Calculated properties

non-crystalline InGaZnO₄ formed by cooling at 3 kelvin per picosecond, O atom (bonded to 3 In and 1 Ga; 3.98 Å from the defect) at an O vacancy (charge +2; the missing O was bonded to 3 In; nearest metals In at 1.9 Å, In at 2.3 Å, In at 2.3 Å, Ga at 3.0 Å and Ga at 3.5 Å) by r²SCAN (remark: not checked against measurements; a learned potential made the glass; without the cell's charged background, about 0.2 eV higher per unit of positive charge; with the core hole its sign may differ) -> initial-state O 1s core-level shift (CLS) from the mean O binding energy in the defect-free film 0.30 eV, O 1s binding energy shift without final-state effects, relative to the same atom in the absence of the defect -0.22 eV
a-InGaZnO (In:Ga:Zn = 10:1:1), O atom (bonded to 3 In; 3.08 Å from the defect) at an O vacancy holding two H (charge +2; as one H on metal and a hydroxyl; the missing O was bonded to 3 In and 1 Zn; nearest metals In at 1.9 Å, In at 2.3 Å, Zn at 2.6 Å, In at 2.8 Å and In at 3.4 Å) by r²SCAN (remark: not checked against measurements; a learned potential made the glass; without the cell's charged background, about 0.2 eV higher per unit of positive charge; with the core hole its sign may differ) -> initial-state O 1s core-level shift (CLS) from the mean O binding energy in the defect-free film 0.24 eV, O 1s binding energy shift without final-state effects, relative to the same atom in the absence of the defect 0.26 eV
a-InGaZnO (In:Ga:Zn = 1:1:2), O atom (bonded to 1 In and 2 Ga; 3.59 Å from the defect) at interstitial H (charge -1; as H on metal; nearest metals Zn at 1.7 Å, Ga at 1.7 Å, Zn at 2.9 Å, Zn at 3.0 Å and In at 3.3 Å) by r²SCAN (remark: not checked against measurements; a learned potential made the glass; usually not the lowest form at this charge; includes a lasting rearrangement of the glass; without the cell's charged background, about 0.2 eV higher per unit of positive charge; with the core hole its sign may differ) -> initial-state O 1s core-level shift (CLS) from the mean O binding energy in the defect-free film -0.73 eV, O 1s binding energy shift without final-state effects, relative to the same atom in the absence of the defect -0.36 eV
amorphous In-Ga-Zn oxide (In:Ga:Zn = 3:1:1), O atom (bonded to 3 In; to 4 In without the defect; 2.96 Å from the defect) at an O vacancy (charge 0; the missing O was bonded to 1 In and 3 Zn; nearest metals In at 1.2 Å, Zn at 2.0 Å, Zn at 2.4 Å, Zn at 2.8 Å and Zn at 3.3 Å) by r²SCAN (remark: not checked against measurements; a learned potential made the glass; with the core hole its sign may differ) -> initial-state O 1s core-level shift (CLS) from the mean O binding energy in the defect-free film -0.10 eV, O 1s binding energy shift without final-state effects, relative to the same atom in the absence of the defect -0.46 eV
a-InGaZnO (In:Ga:Zn = 2:1:1), O atom (bonded to 4 In; 3.97 Å from the defect) at interstitial H (charge -1; as a hydroxyl; nearest metals Ga at 2.4 Å, In at 2.7 Å, In at 2.9 Å, Zn at 2.9 Å and In at 3.1 Å) by r²SCAN (remark: not checked against measurements; a learned potential made the glass; the structure isn't a minimum in HSE06; it may ionize in a larger cell; metals trap two of the electrons, and in HSE06 such forms are almost never as stable as charge +1; includes a lasting rearrangement of the glass; without the cell's charged background, about 0.2 eV higher per unit of positive charge; with the core hole its sign may differ) -> initial-state O 1s core-level shift (CLS) from the mean O binding energy in the defect-free film -0.36 eV, O 1s binding energy shift without final-state effects, relative to the same atom in the absence of the defect 0.03 eV
amorphous In-Ga oxide (In:Ga = 2:1), O atom (bonded to 4 In; 3.34 Å from the defect) at an O vacancy holding one H (charge +1; as H on metal; the missing O was bonded to 2 In and 1 Ga; nearest metals In at 1.9 Å, In at 2.1 Å, Ga at 2.6 Å, Ga at 3.1 Å and Ga at 3.3 Å) by r²SCAN (remark: not checked against measurements; a learned potential made the glass; without the cell's charged background, about 0.2 eV higher per unit of positive charge; with the core hole its sign may differ) -> initial-state O 1s core-level shift (CLS) from the mean O binding energy in the defect-free film -0.01 eV, O 1s binding energy shift without final-state effects, relative to the same atom in the absence of the defect -0.11 eV
amorphous In2O3, O atom (bonded to 3 In; 3.66 Å from the defect) at an O vacancy holding one H (charge +1; as H on metal; the missing O was bonded to 3 In; nearest metals In at 2.2 Å, In at 2.2 Å, In at 2.3 Å, In at 3.8 Å and In at 3.8 Å) by r²SCAN (remark: not checked against measurements; a learned potential made the glass; without the cell's charged background, about 0.2 eV higher per unit of positive charge; with the core hole its sign may differ) -> initial-state O 1s core-level shift (CLS) from the mean O binding energy in the defect-free film 0.20 eV, O 1s binding energy shift without final-state effects, relative to the same atom in the absence of the defect 0.22 eV
a-InGaZnO (In:Ga:Zn = 5:1:6), O atom (neighbours In at 2.06 Å (which has 6 O), In at 2.07 Å (5 O), Zn at 2.25 Å (5 O), In at 2.27 Å (6 O)), melt-quench model no. 1, without defects by r²SCAN (remark: not checked against measurements; a learned potential made the glass) -> initial-state O 1s core-level shift (CLS) from the mean O binding energy in the defect-free film -0.48 eV
a-InGaZnO (In:Ga:Zn = 1:4:1), O atom (bonded to 3 Ga; 3.74 Å from the defect) at interstitial H (charge +1; as a hydroxyl; nearest metals Ga at 2.3 Å, Zn at 2.5 Å, Ga at 2.5 Å, Ga at 2.5 Å and Zn at 2.8 Å) by r²SCAN (remark: not checked against measurements; a learned potential made the glass; without the cell's charged background, about 0.2 eV higher per unit of positive charge; with the core hole its sign may differ) -> initial-state O 1s core-level shift (CLS) from the mean O binding energy in the defect-free film 0.45 eV, O 1s binding energy shift without final-state effects, relative to the same atom in the absence of the defect -0.04 eV
amorphous Ga₂O₃, O atom (bonded to 3 Ga; 3.20 Å from the defect) at an O vacancy (charge 0; the missing O was bonded to 2 Ga; nearest metals Ga at 1.3 Å, Ga at 1.6 Å, Ga at 3.0 Å, Ga at 3.5 Å and Ga at 3.7 Å) by r²SCAN (remark: not checked against measurements; a learned potential made the glass; includes a lasting rearrangement of the glass; with the core hole its sign may differ) -> initial-state O 1s core-level shift (CLS) from the mean O binding energy in the defect-free film -0.23 eV, O 1s binding energy shift without final-state effects, relative to the same atom in the absence of the defect -0.10 eV
amorphous indium zinc oxide with an atomic In:Zn ratio of 1:1, O atom (bonded to 1 In and 3 Zn; 3.10 Å from the defect) at interstitial H (charge -1; as a hydroxyl; nearest metals In at 2.6 Å, In at 2.6 Å, Zn at 2.7 Å, In at 2.7 Å and In at 2.9 Å) by r²SCAN (remark: not checked against measurements; a learned potential made the glass; it may ionize in a larger cell; metals trap two of the electrons, and in HSE06 such forms are almost never as stable as charge +1; without the cell's charged background, about 0.2 eV higher per unit of positive charge; with the core hole its sign may differ) -> initial-state O 1s core-level shift (CLS) from the mean O binding energy in the defect-free film -0.42 eV, O 1s binding energy shift without final-state effects, relative to the same atom in the absence of the defect -0.03 eV
a-InGaZnO (In:Ga:Zn = 1:1:4), O atom (bonded to 1 Ga and 2 Zn; to 1 In, 1 Ga and 1 Zn without the defect; 3.57 Å from the defect) at interstitial H (charge +1; as a hydroxyl; nearest metals In at 2.5 Å, Zn at 2.5 Å, Zn at 2.5 Å, Zn at 2.7 Å and In at 2.8 Å) by r²SCAN (remark: not checked against measurements; a learned potential made the glass; includes a lasting rearrangement of the glass; without the cell's charged background, about 0.2 eV higher per unit of positive charge; with the core hole its sign may differ) -> initial-state O 1s core-level shift (CLS) from the mean O binding energy in the defect-free film 0.47 eV, O 1s binding energy shift without final-state effects, relative to the same atom in the absence of the defect 0.65 eV
a-InGaZnO (In:Ga:Zn = 1:2:1), O atom (bonded to 2 In, 1 Ga and 1 Zn; 2.74 Å from the defect) at an O vacancy holding two H (charge 0; as two H on metals; the missing O was bonded to 1 Ga and 3 Zn; nearest metals Zn at 1.7 Å, Zn at 1.9 Å, Zn at 1.9 Å, Ga at 2.4 Å and In at 3.5 Å) by r²SCAN (remark: not checked against measurements; a learned potential made the glass; includes a lasting rearrangement of the glass; with the core hole its sign may differ) -> initial-state O 1s core-level shift (CLS) from the mean O binding energy in the defect-free film -0.31 eV, O 1s binding energy shift without final-state effects, relative to the same atom in the absence of the defect -0.04 eV
amorphous In-Ga-Zn oxide (In:Ga:Zn = 4:2:3), O atom (bonded to 1 In and 3 Zn; 2.89 Å from the defect) at an O vacancy (charge 0; the missing O was bonded to 3 In and 1 Zn; nearest metals In at 1.8 Å, Zn at 1.8 Å, In at 2.5 Å, In at 3.1 Å and Zn at 3.6 Å) by r²SCAN (remark: not checked against measurements; a learned potential made the glass; with the core hole its sign may differ) -> initial-state O 1s core-level shift (CLS) from the mean O binding energy in the defect-free film 0.49 eV, O 1s binding energy shift without final-state effects, relative to the same atom in the absence of the defect 0.17 eV
amorphous indium gallium oxide with an atomic In:Ga ratio of 1:2, O atom (bonded to 2 In and 1 Ga; 3.27 Å from the defect) at interstitial H (charge -1; as H on metal; nearest metals In at 1.8 Å, Ga at 1.9 Å, Ga at 3.2 Å, In at 3.3 Å and Ga at 3.7 Å) by r²SCAN (remark: not checked against measurements; a learned potential made the glass; usually not the lowest form at this charge; without the cell's charged background, about 0.2 eV higher per unit of positive charge; with the core hole its sign may differ) -> initial-state O 1s core-level shift (CLS) from the mean O binding energy in the defect-free film -0.27 eV, O 1s binding energy shift without final-state effects, relative to the same atom in the absence of the defect -0.34 eV
amorphous In-Ga oxide (In:Ga = 3:1), O atom (bonded to 4 In; 3.64 Å from the defect) at an O vacancy holding two H (charge +2; as one H on metal and a hydroxyl; the missing O was bonded to 1 In and 2 Ga; nearest metals Ga at 1.7 Å, Ga at 2.2 Å, In at 2.4 Å, In at 3.2 Å and Ga at 3.4 Å) by r²SCAN (remark: not checked against measurements; a learned potential made the glass; includes a lasting rearrangement of the glass; without the cell's charged background, about 0.2 eV higher per unit of positive charge; with the core hole its sign may differ) -> initial-state O 1s core-level shift (CLS) from the mean O binding energy in the defect-free film 0.43 eV, O 1s binding energy shift without final-state effects, relative to the same atom in the absence of the defect 0.10 eV
a-InGaZnO (In:Ga:Zn = 1:3:2), O atom (bonded to 1 In and 2 Ga; 2.89 Å from the defect) at an O vacancy holding one H (charge -1; as H on metal; the missing O was bonded to 3 Ga; nearest metals Ga at 1.4 Å, In at 2.1 Å, Zn at 2.4 Å, Ga at 3.3 Å and Ga at 3.4 Å) by r²SCAN (remark: not checked against measurements; a learned potential made the glass; metals trap two of the electrons, and in HSE06 such forms are almost never as stable as charge +1; without the cell's charged background, about 0.2 eV higher per unit of positive charge; with the core hole its sign may differ) -> initial-state O 1s core-level shift (CLS) from the mean O binding energy in the defect-free film -0.05 eV, O 1s binding energy shift without final-state effects, relative to the same atom in the absence of the defect -0.29 eV
a-InGaZnO (In:Ga:Zn = 5:1:3), O atom (neighbours Ga at 1.86 Å (which has 4 O), Zn at 1.96 Å (4 O), In at 2.22 Å (6 O), In at 2.41 Å (6 O)), melt-quench model no. 4, without defects by r²SCAN (remark: not checked against measurements; a learned potential made the glass) -> initial-state O 1s core-level shift (CLS) from the mean O binding energy in the defect-free film 0.02 eV
a-InGaZnO (In:Ga:Zn = 1:3:6), O atom (bonded to 1 In and 2 Ga; to 1 In, 2 Ga and 1 Zn without the defect; 2.93 Å from the defect) at an O vacancy holding one H (charge -1; as H on metal; the missing O was bonded to 1 Ga and 3 Zn; nearest metals Zn at 1.4 Å, Zn at 1.4 Å, Zn at 1.6 Å, Zn at 3.4 Å and Zn at 3.4 Å) by r²SCAN (remark: not checked against measurements; a learned potential made the glass; metals trap two of the electrons, and in HSE06 such forms are almost never as stable as charge +1; without the cell's charged background, about 0.2 eV higher per unit of positive charge; with the core hole its sign may differ) -> initial-state O 1s core-level shift (CLS) from the mean O binding energy in the defect-free film -0.29 eV, O 1s binding energy shift without final-state effects, relative to the same atom in the absence of the defect -0.22 eV
amorphous In-Ga-Zn oxide (In:Ga:Zn = 3:1:2), O atom (bonded to 3 In and 1 Ga; 3.95 Å from the defect) at an O vacancy holding one H (charge -1; as H on metal; the missing O was bonded to 2 In and 2 Zn; nearest metals In at 1.3 Å, In at 1.7 Å, In at 2.8 Å, Zn at 3.8 Å and Ga at 3.8 Å) by r²SCAN (remark: not checked against measurements; a learned potential made the glass; metals trap two of the electrons, and in HSE06 such forms are almost never as stable as charge +1; without the cell's charged background, about 0.2 eV higher per unit of positive charge; with the core hole its sign may differ) -> initial-state O 1s core-level shift (CLS) from the mean O binding energy in the defect-free film 0.22 eV, O 1s binding energy shift without final-state effects, relative to the same atom in the absence of the defect 0.04 eV
a-InGaZnO (In:Ga:Zn = 2:2:1), O atom (bonded to 3 Ga; 3.01 Å from the defect) at interstitial H (charge +1; as a hydroxyl; nearest metals Ga at 2.4 Å, Ga at 2.4 Å, In at 2.9 Å, In at 3.1 Å and Ga at 3.1 Å) by r²SCAN (remark: not checked against measurements; a learned potential made the glass; without the cell's charged background, about 0.2 eV higher per unit of positive charge; with the core hole its sign may differ) -> initial-state O 1s core-level shift (CLS) from the mean O binding energy in the defect-free film 0.32 eV, O 1s binding energy shift without final-state effects, relative to the same atom in the absence of the defect 0.06 eV